DFT results

CrY$_{2}$O$_{6}$ (space group C2/c), holes | HSE06 with spin–orbit coupling | thermopower S with 1e+18 carriers/cm³ at 900 K 850 uV/K | thermopower S with 1e+19 carriers/cm³ at 900 K 652 uV/K | thermopower S with 1e+20 carriers/cm³ at 900 K 454 uV/K | thermopower S with 1e+21 carriers/cm³ at 900 K 254 uV/K
orthorhombic Ni$_{2}$BaP$_{4}$, holes | r²SCAN with spin–orbit coupling (remark: The undoped crystal's own electrons and holes change the coefficient by 10 μV/K or more up to 10²¹ per cm³ at 300 K, up to 10²¹ at 600 K and up to 10²¹ at 900 K, and the second set's often at heavier doping and lower temperature too. Those values hang on the overlap, and on giving electrons and holes the same relaxation time. r2SCAN can close a real gap. HSE06 gives these bands no gap) | thermopower S with 1e+18 carriers/cm³ at 900 K 16 uV/K | thermopower S with 1e+19 carriers/cm³ at 900 K 16 uV/K | thermopower S with 1e+20 carriers/cm³ at 900 K 17 uV/K | thermopower S with 1e+21 carriers/cm³ at 900 K 17 uV/K
Li3BN2 (space group P21/c), electrons | r²SCAN with spin–orbit coupling | thermopower S with 1e+18 carriers/cm³ at 900 K -667 uV/K | thermopower S with 1e+19 carriers/cm³ at 900 K -469 uV/K | thermopower S with 1e+20 carriers/cm³ at 900 K -275 uV/K | thermopower S with 1e+21 carriers/cm³ at 900 K -110 uV/K
Ruddlesden–Popper Sn$_{2}$Ba$_{3}$O$_{7}$, electrons | HSE06 with spin–orbit coupling | thermopower S with 1e+18 carriers/cm³ at 900 K -518 uV/K | thermopower S with 1e+19 carriers/cm³ at 900 K -322 uV/K | thermopower S with 1e+20 carriers/cm³ at 900 K -145 uV/K
NaNdS2 (space group R-3m), electrons | r²SCAN with spin–orbit coupling | thermopower S with 1e+18 carriers/cm³ at 900 K -678 uV/K | thermopower S with 1e+19 carriers/cm³ at 900 K -480 uV/K | thermopower S with 1e+20 carriers/cm³ at 900 K -285 uV/K | thermopower S with 1e+21 carriers/cm³ at 900 K -118 uV/K
Cd$_{3}$Mg$_{2}$TeS$_{4}$ (space group I$\bar{4}$m2), holes | r²SCAN with spin–orbit coupling | thermopower S with 1e+18 carriers/cm³ at 900 K 715 uV/K | thermopower S with 1e+19 carriers/cm³ at 900 K 518 uV/K | thermopower S with 1e+20 carriers/cm³ at 900 K 320 uV/K | thermopower S with 1e+21 carriers/cm³ at 900 K 114 uV/K
NbMg$_{2}$LaN$_{4}$ (space group Pmn2$_{1}$), electrons | r²SCAN with spin–orbit coupling | thermopower S with 1e+18 carriers/cm³ at 900 K -616 uV/K | thermopower S with 1e+19 carriers/cm³ at 900 K -419 uV/K | thermopower S with 1e+20 carriers/cm³ at 900 K -233 uV/K | thermopower S with 1e+21 carriers/cm³ at 900 K -116 uV/K
ZrScCuS$_{4}$ (space group Imma), electrons | HSE06 with spin–orbit coupling | thermopower S with 1e+18 carriers/cm³ at 900 K -349 uV/K | thermopower S with 1e+19 carriers/cm³ at 900 K -307 uV/K | thermopower S with 1e+20 carriers/cm³ at 900 K -152 uV/K